Simulation summary

Sr₂UN₃Br (P6̄m2, no. 187) / r2SCAN, for its lowest face / surface energy 0.51 J/m² / ionisation energy of the face 5.17 eV
PbZrCl₂ (P6̄m2, no. 187) / r2SCAN+rVV10, for its lowest face / surface energy 0.13 J/m² / work function 4.15 eV